{"compound": "CaCoF₄", "space_group": "I4/mcm", "method": "r²SCAN+U", "electron effective mass m_n* (density of states) [m_e]": 2.5, "effective density of states in the conduction band at 300 K [cm^-3]": 9.7e+19, "spacing of the two lowest conduction bands in the spin channel of the CBM [eV]": 0.17, "effective mass of a hole (m*_h) [m_e]": 27, "hole DOS effective mass [m_e]": 18, "valence-band effective DOS at 300 K [cm^-3]": 2e+21}
{"compound": "RbPt₃AlO₈", "space_group": "Cm", "method": "r²SCAN shifted to the HSE06 gap", "principal refractive index at 589 nm (axis inclined 4° to c)": 2.37, "refractive index at 589 nm for light polarized almost perpendicular to the bc plane": 2.56, "refractive index along the b axis at 589 nm": 2.58}
{"compound": "Al₂GeS", "space_group": "I4̄2d", "method": "r2SCAN", "energy above the convex hull [meV/atom]": 41, "cohesive energy E_c [eV/atom]": 4.01, "density [g/cm³]": 3.01}
{"compound": "YMg₂As₂", "space_group": "P3̄m1", "method": "r2SCAN", "Y 4d projected DOS at the Fermi level (states/eV per Y atom)": 1.02, "As 4s projected DOS at the Fermi level (states/eV per As atom)": 0.010, "As 4p projected DOS at the Fermi level (states/eV per As atom)": 0.071}
{"compound": "Ba3CeCr2O9", "space_group": "C2", "method": "r²SCAN+U", "first-neighbor distance r(Cr–O) [angstrom]": 1.88, "first-neighbor distance r(Ce–O) [angstrom]": 2.20, "first-neighbor distance r(Ba–O) [angstrom]": 2.78}
{"compound": "LiRhZrO4", "space_group": "Imma", "method": "r2SCAN", "formation energy [eV/atom]": -2.35}
{"compound": "Y₂ScZrSb₄", "space_group": "P2/m", "method": "r²SCAN+rVV10", "average net Bader charge per Y atom [e]": 1.69, "average net Bader charge per Sc atom [e]": 1.58, "average net Bader charge per Zr atom [e]": 1.58, "average net Bader charge per Sb atom [e]": -1.64}
{"compound": "Pd₄BiSb", "space_group": "C2/m", "method": "r2SCAN", "DOS at the Fermi level [per eV per atom]": 0.39}
{"compound": "VFeCoGe", "space_group": "F-43m", "method": "r2SCAN", "first-neighbor distance r(Fe–Ge) [angstrom]": 2.47, "first-neighbor distance r(V–Co) [angstrom]": 2.47, "first-neighbor distance r(V–Fe) [angstrom]": 2.47}
{"compound": "Sr₃YbRhO₆", "space_group": "R3̄c", "method": "HSE06", "size of the largest magnetic moment inside any ytterbium atomic sphere [μ_B]": 0.98}
{"compound": "RaBi₂O₆", "space_group": "P3̄1m", "method": "r2SCAN", "computed electronic band gap [eV]": 1.78}
{"compound": "TaPt₉In₂", "space_group": "P4/mmm", "method": "r2SCAN", "single-crystal elastic constant C11 [GPa]": 318, "single-crystal elastic constant C12 [GPa]": 193, "single-crystal elastic constant C13 [GPa]": 192, "single-crystal elastic constant C33 [GPa]": 307, "single-crystal elastic constant C44 [GPa]": 98.8, "single-crystal elastic constant C66 [GPa]": 107}
{"compound": "Y₂ZnPtO₆", "space_group": "P2₁/c", "method": "r2SCAN", "modulus of rigidity [GPa]": 63.7, "Young modulus [GPa]": 171, "negative ratio of transverse to axial strain": 0.35, "density [g/cm³]": 7.66, "bulk modulus [GPa]": 183, "universal anisotropy factor A_U": 0.36}
{"compound": "Zr₃Ir₂PdZn₂Al", "space_group": "Amm2", "method": "r2SCAN", "interband ε_2 at 0.5 eV": 119, "interband ε_2 at 0.75 eV": 48, "interband ε_2 at 1 eV": 30, "interband ε_2 at 1.25 eV": 21, "interband ε_2 at 1.5 eV": 16, "interband ε_2 at 2 eV": 22}
{"compound": "NaPuBr₆", "space_group": "R3̄", "method": "r²SCAN+rVV10", "computed electronic band gap [eV]": 0.78}
{"compound": "Ca₅AuSi₂", "space_group": "I4/mcm", "method": "r2SCAN", "Ca 3d projected DOS at the Fermi level (states/eV per Ca atom)": 0.41, "Au 5d projected DOS at the Fermi level (states/eV per Au atom)": 0.025, "Si 3p projected DOS at the Fermi level (states/eV per Si atom)": 0.28}
{"compound": "MnIn₂Br₆Cl₂", "space_group": "C2/m", "method": "r²SCAN+U+rVV10", "net spin moment [μB per atom]": 0.00}
{"compound": "Mn2Co", "space_group": "Pnma", "method": "r2SCAN", "remark": "metallic, and in good metals electrons carry most of the heat", "bulk-to-shear modulus ratio": 1.90, "speed of longitudinal sound waves [km s⁻¹]": 5.06, "transverse sound velocity [km s⁻¹]": 2.81, "mean sound velocity v_m [km s⁻¹]": 3.13, "Debye temperature θ_D [K]": 400, "minimum phonon thermal conductivity [W/m·K]": 1.1}
{"compound": "PrNi₂Sn₂", "space_group": "I4/mmm", "method": "r2SCAN", "reflectance dip wavelength [nm]": 670, "reflectivity at the dip wavelength [%]": 32}
{"compound": "Ra₂Ca₂Bi₂O", "space_group": "I4/mmm", "method": "r²SCAN+rVV10", "electron band mass [m_e]": 0.22}
{"compound": "BaRuO₅", "space_group": "R3̄c", "method": "r2SCAN", "single-crystal elastic constant C11 [GPa]": 56.0, "single-crystal elastic constant C12 [GPa]": 24.3, "single-crystal elastic constant C13 [GPa]": 25.7, "single-crystal elastic constant C33 [GPa]": 59.8, "single-crystal elastic constant C44 [GPa]": 20.0, "single-crystal elastic constant C14 [GPa]": 0.0}
{"compound": "K₂MgGeTe₄", "space_group": "I4̄2m", "method": "r²SCAN+rVV10", "energy above the convex hull [meV/atom]": 0.0, "cohesive energy E_c [eV/atom]": 3.07, "density [g/cm³]": 4.37, "ΔE_f with SOC [eV/atom]": -0.849}
{"compound": "Na₅AuSb₂", "space_group": "R3̄m", "method": "r²SCAN+rVV10 shifted to the HSE06 gap", "index of refraction at 589 nm for light polarized perpendicular to the c-axis": 3.08, "refractive index for 589 nm light polarised parallel to the c-axis": 4.84}
{"compound": "Sr3Sb2O", "space_group": "Pbam", "method": "r²SCAN+rVV10", "volume per atom [Å³ per atom]": 28.9}
{"compound": "KNaAgSb", "space_group": "P2₁/m", "method": "r²SCAN+rVV10 shifted to the HSE06 gap", "computed excess of the optical onset over the energy gap [eV]": 0.31, "lowest photon energy with direct absorption coefficient α_dir ≥ 10 μm⁻¹ [eV]": 1.87, "linear absorption coefficient (direct transitions, 589 nm) [per μm]": 14, "η_max of an ideal 0.5 μm thick solar cell (direct transitions only) [%]": 22.4}
{"compound": "TiNi₂Pt₉", "space_group": "P4/mmm", "method": "r2SCAN", "electron occupation of the 3d subshell per titanium atom": 2.8, "normalized first moment of the occupied Ti 3d projected density of states about E_F [eV]": -3.21, "electron occupation of the 3d subshell per nickel atom": 8.7, "normalized first moment of the occupied Ni 3d projected density of states about E_F [eV]": -1.90, "electron occupation of the 5d subshell per platinum atom": 8.9, "normalized first moment of the occupied Pt 5d projected density of states about E_F [eV]": -3.74}
{"compound": "MgGaAlTeSe₃", "space_group": "P1", "method": "r²SCAN+rVV10", "energy above the convex hull [meV/atom]": 37, "cohesive energy E_c [eV/atom]": 3.67, "density [g/cm³]": 4.30, "ΔE_f with SOC [eV/atom]": -0.921}
{"compound": "Li7Sr2CuN4", "space_group": "Imm2", "method": "HSE06", "computed electronic band gap [eV]": 1.40}
{"compound": "SrY2Te4", "space_group": "Cmcm", "method": "r²SCAN+rVV10", "energy above the convex hull [meV/atom]": 13, "cohesive energy E_c [eV/atom]": 4.73, "density [g/cm³]": 5.39, "ΔE_f with SOC [eV/atom]": -1.767}
{"compound": "Pd12AlSb3", "space_group": "P4/mmm", "method": "r2SCAN", "abs. cross section per particle volume (small sphere in water, 400–700 nm) [μm²/μm³]": 13, "abs. cross section per particle volume (small sphere in water, 700–1350 nm) [μm²/μm³]": 3.4}
{"compound": "Y₅Ni₆In₁₁", "space_group": "Cmmm", "method": "r2SCAN", "average Bader volume of Y [Å³]": 16.7, "average Bader volume of Ni [Å³]": 17.5, "average Bader volume of In [Å³]": 23.5}
{"compound": "Rb2CeNb2O7", "space_group": "Cmcm", "method": "r²SCAN+U", "Ce 5d projected DOS at the Fermi level (states/eV per Ce atom)": 0.037, "Ce 4f projected DOS at the Fermi level (states/eV per Ce atom)": 0.34, "Nb 4d projected DOS at the Fermi level (states/eV per Nb atom)": 0.43, "O 2p projected DOS at the Fermi level (states/eV per O atom)": 0.026}